HSE06 hybrid DFT run on Rh-Co-Al compound Rh4CoAl5 [P4/mmm] finished: computed band gap = 0.0 eV
r2SCAN meta-GGA run on palladium disulfide (PdS2) [Pnnm] finished: density of states within about 0.2 eV of the Fermi level = 0.522 states/eV per atom
DFT (PBEsol) run on keatite (silica) [P43212], -4.5% uniaxial strain along [110], other dimensions held finished: mean distance to the nearest neighbour = 1.604 Å, shortest distance from O to its first shell of neighbours = 1.598 Å, longest distance from O to its first shell of neighbours = 1.614 Å
HISS run on Mg-Rh-Co-Ga compound MgRh4CoGa2 [P4/mmm], +2.4% shear strain between [001] and [110] finished: density of states within about 0.2 eV of the Fermi level = 0.241 states/eV per atom, spin polarisation near the Fermi level = -1.42 %, largest spin moment on one atom = 2.532 μB
rSCAN run on strontium nickel copper silicide SrNiCuSi [R3m] finished: density of states within about 0.2 eV of the Fermi level = 0.429 states/eV per atom, mean Fermi velocity = 5.810 10⁵ m/s
PBE+U run on europium lead phosphide Eu5Pb2P6 [Pbam] finished: formation energy = -0.8 eV/atom
rVV10 run on Pu-Ni compound Pu2Ni [P-62m] (remark: not the ground state) finished: density of states within about 0.2 eV of the Fermi level = 3.780 states/eV per atom, spin polarisation near the Fermi level = 74.77 %, largest spin moment on one atom = 4.950 μB
MS2 run on half-Heusler TiPtGe [F-43m], +1.2% shear strain between [001] and [110] finished: hole mass (harmonic mean over directions) = 0.670 m_e